Computed values

With GGA-PBEsol, we obtain for PtNiSi₂ (Pmc2₁, no. 26) a D(E) averaged from about 0.4 eV below to about 0.4 eV above E_F of 0.265 states/eV per atom.

With PW91, we obtain for Ni2AuSn (Fm-3m) a D(E) averaged from about 0.4 eV below to about 0.4 eV above E_F of 0.545 states/eV per atom.

Calculations on a neutral La vacancy in fcc La (Fm-3m) (36-atom cell) with r²SCAN yield a D(E) averaged from about 0.4 eV below to about 0.4 eV above E_F of 1.579 states/eV per atom.

Calculations on a neutral Te vacancy (next to 3 Ge and 3 Te) in GeSb2Te4 (R-3m) (28-atom cell) with optB88-vdW yield a D(E) averaged from about 0.4 eV below to about 0.4 eV above E_F of 0.503 states/eV per atom.

With r²SCAN, we obtain for ThReB₄ (Cmmm, no. 65) a D(E) averaged from about 0.4 eV below to about 0.4 eV above E_F of 0.228 states/eV per atom.

Calculations on a Sb_Se center in 1T-TiSe₂ (P3̄m1, no. 164) (1/18 substitution) with PBE+D3(BJ) yield a D(E) averaged from about 0.4 eV below to about 0.4 eV above E_F of 0.398 states/eV per atom.

Calculations on HfTaSi₄ (F222, no. 22) with WC yield a D(E) averaged from about 0.4 eV below to about 0.4 eV above E_F of 0.247 states/eV per atom.

Calculations on Au substituting for Al in HfAl2 (Fd-3m) (25% Au) with WC yield a D(E) averaged from about 0.4 eV below to about 0.4 eV above E_F of 0.633 states/eV per atom.

With GGA-PBE, we obtain for MoRu₂Al (Fm3̄m, no. 225) a D(E) averaged from about 0.4 eV below to about 0.4 eV above E_F of 0.781 states/eV per atom.

With GGA-PBE, we obtain for Si₆CGe₅ (P3m1, no. 156) a D(E) averaged from about 0.4 eV below to about 0.4 eV above E_F of 0.081 states/eV per atom.

Calculations on a V_W (q = 0) center in WAs₂ (C2/m, no. 12) (36-atom supercell) with GGA-PBE yield a D(E) averaged from about 0.4 eV below to about 0.4 eV above E_F of 0.402 states/eV per atom.

Calculations on a Ga_Sn center (next to 1 Si and 3 Sn) in Sn₂GeSi (R3m, no. 160) (1/14 substitution) with GGA-PBEsol yield a D(E) averaged from about 0.4 eV below to about 0.4 eV above E_F of 0.192 states/eV per atom.

With revPBE+D3(BJ), we obtain for B5AlSb6 (P3m1) a D(E) averaged from about 0.4 eV below to about 0.4 eV above E_F of 0.102 states/eV per atom.

Calculations on an I_Te center in Sn₄S₅Te₂Se (Cm, no. 8) (16.7% I doping) with GGA-PBE yield a D(E) averaged from about 0.4 eV below to about 0.4 eV above E_F of 0.177 states/eV per atom.

With LDA, we obtain for a Coᵢ (q = 0) center in NiCo₂S₄ (I4₁/amd, no. 141) (28-atom supercell) a D(E) averaged from about 0.4 eV below to about 0.4 eV above E_F of 0.467 states/eV per atom.

With GGA-PBE, we obtain for a Ge_P center in GaAlPSb (R3m, no. 160) (1/7 substitution) a D(E) averaged from about 0.4 eV below to about 0.4 eV above E_F of 0.129 states/eV per atom.